When a Zn atom (bonded to 4 O; to 3 O without the defect; 3.96 Å from the defect) at an O vacancy holding two H (charge +2; as one H on metal and a hydroxyl; the missing O was bonded to 3 Ga; nearest metals Ga at 1.6 Å, Ga at 2.6 Å, Ga at 3.0 Å, Ga at 3.3 Å and Ga at 3.3 Å) in amorphous Ga-Zn mixed oxide with a molar Ga-to-Zn ratio of 5:1 is calculated with r²SCAN (remark: not checked against measurements; a learned potential made the glass; without the cell's charged background, about 0.2 eV higher per unit of positive charge; with the core hole its sign may differ), the Zn 1s XPS binding energy shift (initial-state approximation) referenced to the mean of all Zn sites in the defect-free film is -0.10 eV and the Zn 1s binding energy shift in the initial-state approximation, relative to the same atom without the defect is -0.46 eV.